[rev-vdW-DF2] Mo(NH)(PF3) on Mo/N-terminated β-Mo2N(001) (remark: some starts fell apart, so it may be short-lived): Bader charge on the adsorbate (net) = -1.05 e, ΔΦ upon adsorption (1 adsorbate per 1.08 nm²) = 0.15 eV, harmonic ν_max of the adsorbate = 3366 1/cm